formula  space group  theory  remark  ΔH_mix relative to Ag2ZnGeSe4 (I-4) and Au2ZnGeSe4 (I-4) [meV/atom]
tetragonal AgAuZnGeSe4  #82  PET-OMAD-S+D3(BJ) (machine-learned potential)  doubtful: the cell and its end members may not have kept one structure  -0.829